{"formula": "hexagonal ReB2", "case": "at 4 GPa", "xc": "r2SCAN", "density of states within about 0.2 eV of the Fermi level [states/eV per atom]": 0.195}